1. V_N near the Al0.5Ga0.5N/GaN(0001) interface, with the Al0.5Ga0.5N pseudomorphic, 4.1 Å into the Al0.5Ga0.5N from interface 2, the N face, (000-1), of GaN against Al0.5Ga0.5N, at a site bonded to 2 Al + 2 Ga: hybrid DFT (HSE06) (remark: one site in one model; a metastable level; this method missed its lab check) Franck–Condon (vertical) charge transition level, +3 → +2, above the GaN valence band edge 1.50 eV, E_rel (q: +3 → +2, after the vertical transition) 1.08 eV, mass-weighted distortion ΔQ (+3/+2) 3.7 amu^½ Å
2. Ga vacancy near the interface of SiO2 on the polar faces of GaN, 3.9 Å into the GaN from interface 2, the N face, (000-1), of GaN against SiO2, at a site bonded to 4 N: hybrid DFT (HSE06) (remark: one site in one model; a metastable level; the defect moves or rebonds away from this site; this method missed its lab check; includes rebonding) Franck–Condon (vertical) charge transition level, +1 → 0, above the GaN valence band edge 3.07 eV, E_rel (q: +1 → 0, after the vertical transition) 2.24 eV, Franck–Condon (vertical) charge transition level, 0 → +1, above the GaN valence band edge 0.17 eV, E_rel (q: 0 → +1, after the vertical transition) 0.66 eV, mass-weighted distortion ΔQ (+1/0) 11.5 amu^½ Å